Calculations on PtGeO3 (Cc) with MACE-MPA-0 (machine-learned potential) yield an arithmetic mean of the Voigt and Reuss shear moduli of 36.68 GPa, a Hill-averaged Young's modulus of 96.34 GPa, a ν$_{H}$ of 0.313, a longitudinal acoustic velocity (polycrystalline average) of 4.012 km s⁻¹, an isotropic aggregate V$_{S}$ of 2.092 km s⁻¹ and a Debye temperature (elastic) of 300.2 K.
With PET-OMAD-S (machine-learned potential), we obtain for RuMo$_{2}$IrSi$_{8}$ (Cmmm, No. 65) an arithmetic mean of the Voigt and Reuss shear moduli of 53.89 GPa, a Hill-averaged Young's modulus of 145.7 GPa and a highest Γ-point phonon frequency of the simulation cell of 413.4 1/cm.
With MEAM (force field), we obtain for CoCu (R$\bar{3}$m, No. 166) an arithmetic mean of the Voigt and Reuss shear moduli of 67.03 GPa, a Hill-averaged Young's modulus of 180.6 GPa, a second-order elastic constant C$_{11}$ of 302.2 GPa, a second-order elastic constant C$_{12}$ of 147.2 GPa, a second-order elastic constant C$_{13}$ of 147.2 GPa and a second-order elastic constant C$_{33}$ of 286.7 GPa.
With PET-OMat-S (machine-learned potential), we obtain for GaAl$_{5}$As$_{3}$P$_{3}$ (Pmm2, No. 25) an arithmetic mean of the Voigt and Reuss shear moduli of 42.70 GPa, a Hill-averaged Young's modulus of 107.1 GPa, a highest Γ-point phonon frequency of the simulation cell of 420.2 1/cm, an alloy formation enthalpy from the Pmm2 parent compounds GaAl$_{5}$As$_{6}$ and GaAl$_{5}$P$_{6}$ of 7.151 meV atom⁻¹, a ν$_{H}$ of 0.254 and an empirically predicted hardness H$_{V}$ of 6.448 GPa.
With DFT-PBEsol, we obtain for MgCdSn$_{2}$O$_{6}$ (R3, No. 146) an arithmetic mean of the Voigt and Reuss shear moduli of 61.08 GPa, a Hill-averaged Young's modulus of 160.6 GPa, a second-order elastic constant C$_{11}$ of 276.9 GPa and a second-order elastic constant C$_{12}$ of 133.3 GPa.
Calculations on BaPbO$_{3}$ (barium metaplumbate) (Imma, No. 74) with DFT (LDA) yield an arithmetic mean of the Voigt and Reuss shear moduli of 33.39 GPa, a Hill-averaged Young's modulus of 91.59 GPa, a ν$_{H}$ of 0.371, a longitudinal acoustic velocity (polycrystalline average) of 4.424 km s⁻¹, an isotropic aggregate V$_{S}$ of 2.000 km s⁻¹ and a Debye temperature (elastic) of 268.6 K. Experiment gives BaPbO3 (phase not stated) a Debye temperature of 166 K (oxygen-deficient, n-type).
With MACE-MPA-0 (machine-learned potential), we obtain for NiAgAl$_{2}$ (R$\bar{3}$m, No. 166) an arithmetic mean of the Voigt and Reuss shear moduli of 36.12 GPa, a Hill-averaged Young's modulus of 96.81 GPa, a second-order elastic constant C$_{11}$ of 144.1 GPa, a second-order elastic constant C$_{12}$ of 81.81 GPa, a second-order elastic constant C$_{13}$ of 61.70 GPa and a second-order elastic constant C$_{33}$ of 215.1 GPa.
With PET-OMat-S (machine-learned potential), we obtain for Hf$_{2}$TiNiSi$_{4}$ (Pm, No. 6) an arithmetic mean of the Voigt and Reuss shear moduli of 44.03 GPa, a Hill-averaged Young's modulus of 116.9 GPa, a highest Γ-point phonon frequency of the simulation cell of 428.9 1/cm, an alloy formation enthalpy from the Pm parent compounds Ti$_{3}$NiSi$_{4}$ and Hf$_{3}$NiSi$_{4}$ of 15.65 meV atom⁻¹, a ν$_{H}$ of 0.327 and a longitudinal acoustic velocity (polycrystalline average) of 4.753 km s⁻¹.
Calculations on BiSbSTe$_{2}$ (R3m, No. 160) with PET-OMat-S+D3(BJ) (machine-learned potential) yield an arithmetic mean of the Voigt and Reuss shear moduli of 16.87 GPa, a Hill-averaged Young's modulus of 44.24 GPa, a second-order elastic constant C$_{11}$ of 67.10 GPa, a second-order elastic constant C$_{12}$ of 27.74 GPa, a second-order elastic constant C$_{13}$ of 29.03 GPa and a second-order elastic constant C$_{33}$ of 49.22 GPa.
With PET-OMAD-S+D3(BJ) (machine-learned potential), we obtain for Mg$_{4}$SnSi$_{3}$N$_{8}$ (P3m1, No. 156) an arithmetic mean of the Voigt and Reuss shear moduli of 77.31 GPa, a Hill-averaged Young's modulus of 198.6 GPa, a second-order elastic constant C$_{11}$ of 271.6 GPa, a second-order elastic constant C$_{12}$ of 109.5 GPa, a second-order elastic constant C$_{13}$ of 83.44 GPa and a second-order elastic constant C$_{33}$ of 285.0 GPa.
Calculations on PtPd$_{2}$NiSi$_{3}$Ge (Pm, No. 6) with PET-OMat-S (machine-learned potential) yield an arithmetic mean of the Voigt and Reuss shear moduli of 55.47 GPa, a Hill-averaged Young's modulus of 147.7 GPa, a highest Γ-point phonon frequency of the simulation cell of 400.4 1/cm and an alloy formation enthalpy from the Pm parent compounds PtPd$_{2}$NiGe$_{4}$ and PtPd$_{2}$NiSi$_{4}$ of -0.826 meV atom⁻¹.
Calculations on YInAl$_{2}$O$_{6}$ (Imm2, No. 44) with SevenNet-l3i5+D3(BJ) (machine-learned potential) yield an arithmetic mean of the Voigt and Reuss shear moduli of 97.24 GPa, a Hill-averaged Young's modulus of 249.3 GPa, a highest Γ-point phonon frequency of the simulation cell of 742.1 1/cm, an alloy formation enthalpy from the Imma parent compounds YAlO$_{3}$ and InAlO$_{3}$ of 8.505 meV atom⁻¹, a ν$_{H}$ of 0.282 and a longitudinal acoustic velocity (polycrystalline average) of 7.446 km s⁻¹.
With DFT-PBEsol, we obtain for MgZnO2 (P-4m2) an arithmetic mean of the Voigt and Reuss shear moduli of 42.42 GPa, a Hill-averaged Young's modulus of 114.9 GPa and an alloy formation enthalpy from the F$\bar{4}$3m parent compounds ZnO and MgO of -12.91 meV atom⁻¹.
With DFT-PBEsol, we obtain for TaNb$_{2}$P$_{3}$ (Cc, No. 9) an arithmetic mean of the Voigt and Reuss shear moduli of 102.7 GPa and a Hill-averaged Young's modulus of 264.7 GPa.
With MEAM (force field), we obtain for Fe2CoNi2 (Cm) an arithmetic mean of the Voigt and Reuss shear moduli of 71.42 GPa, a Hill-averaged Young's modulus of 190.6 GPa and a ν$_{H}$ of 0.334.
Calculations on Tl$_{2}$ZnI$_{2}$Cl$_{2}$ (P2$_{1}$, No. 4) with AM05 yield an arithmetic mean of the Voigt and Reuss shear moduli of 5.19 GPa, a Hill-averaged Young's modulus of 13.84 GPa, a highest Γ-point phonon frequency of the simulation cell of 294.6 1/cm, an alloy formation enthalpy from the P21 parent compounds Tl$_{2}$ZnI$_{4}$ and Tl$_{2}$ZnCl$_{4}$ of 5.934 meV atom⁻¹, a ν$_{H}$ of 0.333 and a longitudinal acoustic velocity (polycrystalline average) of 1.914 km s⁻¹.
Calculations on MgCdHgO$_{3}$ (Cm, No. 8) with SevenNet-0+D3(BJ) (machine-learned potential) yield an arithmetic mean of the Voigt and Reuss shear moduli of 18.48 GPa, a Hill-averaged Young's modulus of 52.16 GPa, a highest Γ-point phonon frequency of the simulation cell of 514.8 1/cm, a ν$_{H}$ of 0.411, a longitudinal acoustic velocity (polycrystalline average) of 4.198 km s⁻¹ and an isotropic aggregate V$_{S}$ of 1.629 km s⁻¹.
With SevenNet-l3i5+D3(BJ) (machine-learned potential), we obtain for antifluorite potassium selenide an arithmetic mean of the Voigt and Reuss shear moduli of 7.16 GPa, a Hill-averaged Young's modulus of 19.01 GPa, a second-order elastic constant C$_{11}$ of 29.57 GPa, a second-order elastic constant C$_{12}$ of 12.72 GPa and a second-order elastic constant C$_{44}$ of 6.42 GPa.
With PW91, we obtain for Na$_{4}$HF$_{3}$ (Pm$\bar{3}$m, No. 221) an arithmetic mean of the Voigt and Reuss shear moduli of 27.38 GPa, a Hill-averaged Young's modulus of 67.10 GPa, an alloy formation enthalpy from the Fm$\bar{3}$m parent compounds NaF and NaH of 2.667 meV atom⁻¹, a ν$_{H}$ of 0.225, a longitudinal acoustic velocity (polycrystalline average) of 5.679 km s⁻¹ and an isotropic aggregate V$_{S}$ of 3.382 km s⁻¹.
Calculations on MnCoGe$_{2}$ (C2/m, No. 12) with MACE-MPA-0 (machine-learned potential) yield an arithmetic mean of the Voigt and Reuss shear moduli of 68.83 GPa, a Hill-averaged Young's modulus of 165.9 GPa, a ν$_{H}$ of 0.205, a longitudinal acoustic velocity (polycrystalline average) of 4.852 km s⁻¹, an isotropic aggregate V$_{S}$ of 2.954 km s⁻¹ and a Debye temperature (elastic) of 406.6 K.
Calculations on Bi$_{4}$AsTe$_{2}$Se$_{2}$Br (Cm, No. 8) with PET-OMat-S+D3(BJ) (machine-learned potential) yield an arithmetic mean of the Voigt and Reuss shear moduli of 14.77 GPa, a Hill-averaged Young's modulus of 37.98 GPa, a highest Γ-point phonon frequency of the simulation cell of 170.6 1/cm and an alloy formation enthalpy from the C2/m parent compounds Bi$_{4}$AsTe$_{4}$Br and Bi$_{4}$AsSe$_{4}$Br of 1.388 meV atom⁻¹.
With DFT-r2SCAN, we obtain for LiAgTaNbO$_{6}$ (R3, No. 146) an arithmetic mean of the Voigt and Reuss shear moduli of 53.63 GPa, a Hill-averaged Young's modulus of 139.4 GPa, a second-order elastic constant C$_{11}$ of 196.7 GPa, a second-order elastic constant C$_{12}$ of 67.02 GPa, a second-order elastic constant C$_{13}$ of 73.88 GPa and a second-order elastic constant C$_{33}$ of 221.4 GPa.
With PET-MAD-S 1.6 (machine-learned potential), we obtain for CsK$_{3}$Cl$_{4}$ (Pm$\bar{3}$m, No. 221) an arithmetic mean of the Voigt and Reuss shear moduli of 9.68 GPa, a Hill-averaged Young's modulus of 24.33 GPa, a highest Γ-point phonon frequency of the simulation cell of 178.9 1/cm, an alloy formation enthalpy from the Fm$\bar{3}$m parent compounds KCl and CsCl of 43.41 meV atom⁻¹, a ν$_{H}$ of 0.257 and a longitudinal acoustic velocity (polycrystalline average) of 3.560 km s⁻¹.
Calculations on In$_{9}$Al$_{2}$GaAs$_{12}$ (Cm, No. 8) with MACE-MPA-0 (machine-learned potential) yield an arithmetic mean of the Voigt and Reuss shear moduli of 22.26 GPa, a Hill-averaged Young's modulus of 58.78 GPa, a highest Γ-point phonon frequency of the simulation cell of 324.9 1/cm and an alloy formation enthalpy from the R3m parent compounds In$_{3}$AlAs$_{4}$ and In$_{3}$GaAs$_{4}$ of -0.449 meV atom⁻¹.